DFT results

formula & system & functional & remark & Bader charge on the attacked P atom [e] & net charge of the double-bond O atom (Bader partitioning) [e] & Bader charge on the attacking H atom of the molecule [e] & AIM charge on the hydrogen atom being transferred [e] \\
\hline
BPSG dielectric containing three boron and two phosphorus atoms per 14 silicon atoms (represented by Si$_{28}$B$_{6}$P$_{4}$O$_{75}$) & reaction P=O + H2 → P(H)-OH of one molecule with one P=O bond, at one 1.46 Å bond picked as typical, with the attacked P bonded to 4 O, and the double bond's O to 1 P, at the transition state & r2SCAN+rVV10 & the glass is a bond-switching model & 3.66 & -1.39 & -0.43 & 0.46 \\